First-principles data

orthorhombic ScGe2(021) contact on hexagonal CaIn2P2(10-10); r2SCAN+rVV10 with HSE06 band edges (remark: this method failed a lab check: a barrier's change between two metals on one substrate); n-type Schottky barrier height 1.44 eV; p-type Schottky barrier height -0.294 eV
Fm-3m Al(110) on Cmce LaOS(111); r2SCAN+rVV10 with HSE06 band edges (remark: this method failed a lab check: a barrier's change between two metals on one substrate); n-type Schottky barrier height 1.17 eV; p-type Schottky barrier height 1.34 eV
fcc Au(110) contact on tetragonal PbF4(001), fit 2; r2SCAN+rVV10 with HSE06 band edges (remark: this method failed a lab check: a barrier's change between two metals on one substrate); n-type Schottky barrier height 0.0279 eV; p-type Schottky barrier height 3.73 eV
P6/mmm HfB2(0001) on 4H SiC(0001)B, fit 3; r2SCAN+rVV10 with HSE06 band edges (remark: this method failed a lab check: a barrier's change between two metals on one substrate); n-type Schottky barrier height 0.664 eV; p-type Schottky barrier height 2.48 eV
TaS2/monolayer HfSe2 contact; r2SCAN+rVV10 with HSE06 band edges (remark: this method failed a lab check: a barrier's change between two contacts, against spectra); n-type Schottky barrier height 1.11 eV; p-type Schottky barrier height 0.0253 eV
C15 NdPt2(100) contact on orthorhombic SrSnO3(101), fit 3; r2SCAN+rVV10 with HSE06 band edges (remark: this method failed a lab check: a barrier's change between two metals on one substrate; 4f levels left out); n-type Schottky barrier height 0.0396 eV; p-type Schottky barrier height 3.53 eV
Sc(0001) on top of bixbyite-structured Sc2O3(110); r2SCAN+rVV10 with HSE06 band edges; n-type Schottky barrier height 1.01 eV
rock-salt ThP(100) contact on cubic GaSb(110); r2SCAN+rVV10 with HSE06 band edges (remark: this method failed a lab check: a barrier's change between two metals on one substrate); n-type Schottky barrier height 0.506 eV; p-type Schottky barrier height 0.109 eV
Im-3m Ta(110) on P63mc AlN(11-20), fit 2; r2SCAN+rVV10 with HSE06 band edges (remark: this method failed a lab check: a barrier's change between two metals on one substrate); n-type Schottky barrier height 2.24 eV; p-type Schottky barrier height 3.41 eV
tetragonal TaMoN(001) contact on rhombohedral MoS2(0001); r2SCAN+rVV10 with HSE06 band edges (remark: this method failed a lab check: a barrier's change between two metals on one substrate); n-type Schottky barrier height 0.345 eV; p-type Schottky barrier height 1.07 eV
Bi/Si(110) interface; r2SCAN with HSE06 band edges; n-type Schottky barrier height 0.601 eV; p-type Schottky barrier height 0.518 eV
Ni3Si/Si(110) interface; r2SCAN with HSE06 band edges; n-type Schottky barrier height 0.479 eV; p-type Schottky barrier height 0.640 eV
Zr5Si3/BeTe(001) interface; r2SCAN with HSE06 band edges (remark: this method failed a lab check: a barrier's change between two contacts on one III–V crystal; this method failed a lab check: a barrier's change between two nitrides or other such compounds on Si or Ge); n-type Schottky barrier height 1.43 eV; p-type Schottky barrier height 0.977 eV
Ag(110)/monolayer Sb2Te3 contact; r2SCAN+rVV10 with HSE06 band edges (remark: this method failed a lab check: a barrier's change between two contacts, against spectra); n-type Schottky barrier height -0.310 eV; p-type Schottky barrier height 1.04 eV
Be/Si(100) interface; r2SCAN with HSE06 band edges; n-type Schottky barrier height 0.563 eV; p-type Schottky barrier height 0.556 eV; vs measured: Be on Si: Schottky barrier for electrons 0.75 eV (lightly doped n-type, diode saturation current), Schottky barrier for holes 0.56 eV (p-type)
P63/mmc La(0001) on P42/mnm GeO2(110); r2SCAN+rVV10 with HSE06 band edges (remark: this method failed a lab check: a barrier's change between two metals on one substrate); n-type Schottky barrier height 0.208 eV; p-type Schottky barrier height 3.54 eV